DFT results

triclinic Ba2PN3(001) [P-1] (6.3 Å thick) was studied in HSE, where its computed bandgap equals 0.99 eV.

Within HSE, rhombohedral BaTiH4(11-20) [R-3m] (5.2 Å thick) (remark: doubtful) is found to have a computed bandgap of 0.20 eV.

Within HSE, monoclinic PbSnS2(010) [C2/m] (4.1 Å thick) is found to have a computed bandgap of 2.16 eV. Measurements on bulk PbSnS2 (Pnma) find an optical gap of 1.05 eV.

tetragonal CaPt2AlSi(100) [P4/nmm] (16.5 Å thick) was studied in HSE12, where its computed bandgap equals 0.00 eV.

A (110)-oriented film of AgBSe2 (with a thickness of about 8 Å, orientation given in the ordered crystal's own axes) was studied in DFT-LDA, where its computed bandgap equals 1.49 eV.

monoclinic Ca2LaInS4 [P2/m] was studied in HSE, where its computed bandgap equals 0.45 eV.

Within mBEEF, the (100) surface of TaRh2Ni [I4/mmm] (3.9 Å film) is found to have a computed bandgap of 0.00 eV.

Within HSEsol, the (101) surface of CuSO4 [P-42c] (3.9 Å film) is found to have a computed bandgap of 2.99 eV.

The (100) surface of YNiGe2 [Cmcm] (6.1 Å film) was studied in HSE03, where its computed bandgap equals 0.00 eV.

Within HSE06+D3, an ultrathin sheet of rhombohedral TiSn2S6 [R-3] (2 ML) (remark: doubtful: the cells may differ in a second way, such as a distortion that only some of them made, so their differences needn't come from the stated change) is found to have a computed bandgap of 1.43 eV.

Within r²SCAN, monoclinic CaAuInGa(100) [C2/m] (5.2 Å thick) is found to have a computed bandgap of 0.00 eV.

tetragonal AgAl6 [I4/mmm] was studied in r2SCAN+D4, where its computed bandgap equals 0.00 eV.